First-principles data

| compound | symmetry | case | method | remark | vacuum work function [eV] |
|---|---|---|---|---|---|
| MgScRhPd | F-43m, No. 216 | (110) facet, slab thickness = 11.2 Å | PBEsol | - | 4.08 |
| L12 TaRh<sub>3</sub> | - | (111) facet, slab thickness = 17.8 Å | HSE06 | - | 4.82 |
| FeCo<sub>7</sub> | P-6m2, No. 187 | (11-20) facet, slab thickness = 6.1 Å | r2SCAN | - | 4.35 |
| AgCuGeSe3 | Cc | (010) surface, 6.0 Å film | PBEsol | doubtful | 5.24 |
| ScCoCuIn | F-43m, No. 216 | (110) facet, slab thickness = 8.8 Å | PBEsol | - | 4.01 |
| YPt3As | I4mm | (100) surface, 6.0 Å film | LDA | - | 4.47 |
| Ba<sub>3</sub>Sn<sub>2</sub> | P4<sub>3</sub>2<sub>1</sub>2, No. 96 | (100) facet, slab thickness = 6.5 Å | LDA | - | 2.38 |
| Nb<sub>2</sub>Ru<sub>3</sub>In | P4/mmm, No. 123 | (110) facet, slab thickness = 4.5 Å | vdW-DF-cx | - | 4.30 |
| AgMnO2 | C2/m | (100) surface, 10.7 Å film | LDA | not the ground state | 4.89 |
| Mg<sub>4</sub>Ir<sub>2</sub>GeSi | P-6m2, No. 187 | (11-20) facet, slab thickness = 4.2 Å | PBEsol | - | 3.92 |
| IrPdZnSn | I-4m2, No. 119 | (100) facet, slab thickness = 10.3 Å | HSE06 | doubtful | 4.45 |
| MgPt<sub>5</sub>Ag<sub>2</sub> | I4/mmm, No. 139 | (100) facet, slab thickness = 3.9 Å | vdW-DF3-opt1 | - | 5.16 |
| VWPd<sub>4</sub> | P4/mmm, No. 123 | (101) facet, slab thickness = 10.6 Å | PBEsol | - | 4.61 |
| Sc2TiZn3 | P4/mmm | (110) surface, 9.1 Å film | r2SCAN | - | 3.92 |
| SnTe3 | P4/mmm | (110) surface, 18.9 Å film | HSE06 | doubtful | 4.44 |
| Rh2Cu5 | C2/c | (100) surface, 11.4 Å film | mBEEF | - | 4.49 |
| V3W3N4 | P4mm | (110) surface, 4.1 Å film | r2SCAN | - | 3.59 |
| W<sub>3</sub>B | Cmcm, No. 63 | (010) facet, slab thickness = 9.2 Å | r2SCAN | - | 5.04 |
| Ti2TaMo3 | - | (110) film, about 9 Å thick, with Nb for the outermost Ti | PBEsol | - | 4.63 |
| kotulskite (PdTe) | P6<sub>3</sub>/mmc, No. 194 | (10-10) facet, slab thickness = 10.8 Å | r2SCAN | - | 4.90 |
| L12 MnPt3 | Pm-3m | (311) surface, 5.8 Å film | PBEsol | - | 5.07 |
| Sc<sub>3</sub>As<sub>2</sub>Se | Immm, No. 71 | (100) facet, slab thickness = 7.6 Å | HSE06 | - | 3.55 |
| Hf<sub>2</sub>ZrTiN<sub>2</sub> | Amm2, No. 38 | (010) facet, slab thickness = 15.0 Å | r2SCAN | - | 3.62 |
| La<sub>2</sub>BiTe | I4<sub>1</sub>/amd, No. 141 | (101) facet, slab thickness = 11.6 Å | HISS | - | 3.22 |
| YZnRhGe<sub>2</sub> | I-4m2, No. 119 | (100) facet, slab thickness = 8.0 Å | LDA | - | 3.98 |
| Mg<sub>2</sub>YAu | Cmcm, No. 63 | (110) facet, slab thickness = 12.1 Å | BEEF-vdW | - | 3.91 |
| HfAgCuIn | - | (110) slab, ~14 Å thick, outermost Ag replaced by Au | HSE06 | - | 4.47 |
| Ba<sub>2</sub>Au | Fd-3m, No. 227 | (110) facet, slab thickness = 11.6 Å | r2SCAN | - | 2.39 |
| Sc<sub>4</sub>Ru<sub>3</sub>Co | I4/mmm, No. 139 | (100) facet, slab thickness = 11.1 Å | HSE03 | - | 3.93 |
| Zr<sub>3</sub>Pd<sub>2</sub>Al | P4/mmm, No. 123 | (101) facet, slab thickness = 11.7 Å | HSE06 | - | 3.78 |
| Ti<sub>2</sub>CSb | P6<sub>3</sub>/mmc, No. 194 | (10-10) facet, slab thickness = 8.3 Å | PBEsol | - | 3.43 |
| Hf3Ti2Se8Te2 | Cm | sheet, 2 layers | rev-vdW-DF2 | doubtful | 5.29 |